Calculated properties

compound & case & theory & remark & dissociation energy D_0 [eV] \\
\hline
the gas-phase dissociation SiCl2(thf)⁺ → SiCl(thf) + Cl⁺ & thf: tetrahydrofuran & ωB97M-V//ωB97X-D3(BJ) & not checked against measurements & 10.04 \\
gas-phase dissociation AlH(OSiMe3)⁺ (rearranged) → Al(OSiMe3)⁺ + H & - & ωB97M-V//ωB97X-D3(BJ) & not checked against measurements & 3.61 \\
CHFClI⁻(g, loosely bound complex) → CHFCl⁻(g) + I(g) & - & ωB97M-V//ωB97X-D3(BJ) & not checked against measurements & 2.18 \\
gas-phase dissociation SnMeBr2⁻ → SnMeBr + Br⁻ & - & ωB97M-V//ωB97X-D3(BJ) & not checked against measurements & 1.88 \\
gas-phase dissociation SnCl3(acac)⁻ → SnCl2(acac) + Cl⁻ & acac: acetylacetonato & ωB97M-V//ωB97X-D3(BJ) & not checked against measurements & 1.92 \\
gas-phase dissociation InMe2(NHMe)⁻ → InMe2 + NHMe⁻ & - & ωB97M-V//ωB97X-D3(BJ) & not checked against measurements & 2.75 \\
the gas-phase dissociation Ge(SH)⁻ → Ge + SH⁻ & - & ωB97M-V//ωB97X-D3(BJ) & not checked against measurements; an atom's spin-orbit lowering may be too small & 1.96 \\
gas-phase dissociation AuMe(CNMe)⁻ → Au(CNMe) + CH3⁻ & CNMe: methyl isocyanide & ωB97M-V//ωB97X-D3(BJ) & not checked against measurements & 3.48 \\
cleavage of free TiF(OH)⁺ into TiF and OH with the charge remaining on TiF & - & ωB97M-V//ωB97X-D3(BJ) & not checked against measurements; unsure, as CCSD(T) disagrees & 4.77 \\
unimolecular decomposition SOF2⁻ → F⁻ + SOF in vacuum & - & ωB97M-V//ωB97X-D3(BJ) & not checked against measurements & 1.79 \\
gas-phase dissociation guan⁺ (rearranged) → CH3CHNC(N(CH3)2)NCH(CH3)2⁺ + CH3 & parent molecule: the neutral radical of the N,N'-diisopropyl-2-dimethylamidoguanidinato ligand & ωB97M-V//ωB97X-D3(BJ) & not checked against measurements & 2.79 \\
gas-phase dissociation MgEtCl⁻ → MgEt⁻ + Cl & - & ωB97M-V//ωB97X-D3(BJ) & not checked against measurements & 4.50 \\
gas-phase dissociation Ir(SiH3)(CO)2⁺ → Ir(SiH3)(CO)⁺ (rearranged) + CO & - & ωB97M-V//ωB97X-D3(BJ) & not checked against measurements; unsure, as CCSD(T) disagrees & 1.51 \\
gas-phase dissociation AlEt2Cl⁻ → AlEt2 + Cl⁻ & - & ωB97M-V//ωB97X-D3(BJ) & not checked against measurements & 2.07 \\
gas-phase dissociation iPrNH2⁺ → NHiPr⁺ (rearranged) + H & parent molecule: isopropylamine & ωB97M-V//ωB97X-D3(BJ) & not checked against measurements & 0.38 \\
gas-phase dissociation SnMeF2⁻ → SnF2 + CH3⁻ & - & ωB97M-V//ωB97X-D3(BJ) & not checked against measurements & 3.57 \\
unimolecular decomposition YOF⁻ → O⁻ + YF in vacuum & - & ωB97M-V//ωB97X-D3(BJ) & not checked against measurements & 5.71 \\
gas-phase dissociation Ta(NtBu)(NMe2)⁻ → Ta(NMe2) + NtBu⁻ & - & ωB97M-V//ωB97X-D3(BJ) & not checked against measurements & 6.16 \\
gas-phase dissociation NbO(OMe)2⁺ → NbO(OMe) + OCH3⁺ (rearranged) & - & ωB97M-V//ωB97X-D3(BJ) & not checked against measurements & 4.86 \\
the gas-phase dissociation SnH(OH)2⁻ → SnH(OH) + OH⁻ & - & ωB97M-V//ωB97X-D3(BJ) & not checked against measurements & 3.04 \\
the gas-phase dissociation PO(OMe)⁻ → PO + OCH3⁻ & - & ωB97M-V//ωB97X-D3(BJ) & not checked against measurements & 3.05 \\
gas-phase dissociation acnac⁺ (rearranged) → CH3CCHC(O)CH3 + NMe⁺ (rearranged) & parent molecule: the neutral radical of the 4-methylamino-3-penten-2-onato ligand & ωB97M-V//ωB97X-D3(BJ) & not checked against measurements & 5.64 \\
gas-phase dissociation SiI(OMe)3⁻ → Si(OMe)3⁻ + I & - & ωB97M-V//ωB97X-D3(BJ) & not checked against measurements; the ion is at best metastable & 1.98 \\
gas-phase dissociation Sn(OAc)⁺ → Sn + OAc⁺ (rearranged) & - & ωB97M-V//ωB97X-D3(BJ) & not checked against measurements; an atom's spin-orbit lowering may be too small & 5.16 \\
cleavage of free SiF(OH)2⁺ into SiF(OH) and OH with the charge remaining on SiF(OH) & - & ωB97M-V//ωB97X-D3(BJ) & not checked against measurements & 5.79 \\
gas-phase dissociation Ta(NtBu)(OH)3⁺ → Ta(NtBu)(OH)2⁺ + OH & - & ωB97M-V//ωB97X-D3(BJ) & not checked against measurements & 4.29 \\
the gas-phase dissociation SnCl3(NH2)⁻ → SnCl2(NH2)⁻ + Cl & - & ωB97M-V//ωB97X-D3(BJ) & not checked against measurements & 2.22 \\
the gas-phase dissociation RuCp(allyl)(CO)⁺ → RuCp(allyl)⁺ + CO & - & ωB97M-V//ωB97X-D3(BJ) & not checked against measurements & 1.48 \\
the gas-phase dissociation Ru(OAc)3⁻ → Ru(OAc)2⁻ + OAc & - & ωB97M-V//ωB97X-D3(BJ) & not checked against measurements & 4.20 \\
the gas-phase dissociation SnCl3(OAc)⁺ (rearranged) → SnCl3 + OAc⁺ (rearranged) & - & ωB97M-V//ωB97X-D3(BJ) & not checked against measurements & 1.03 \\
gas-phase dissociation Bi(OtBu)3⁻ → Bi(OtBu)2 + OtBu⁻ & - & ωB97M-V//ωB97X-D3(BJ) & not checked against measurements & 1.91 \\
the gas-phase dissociation CoBr(CO)⁺ → CoBr + CO⁺ & - & ωB97M-V//ωB97X-D3(BJ) & not checked against measurements; the double hybrid and the other functionals disagree & 7.06 \\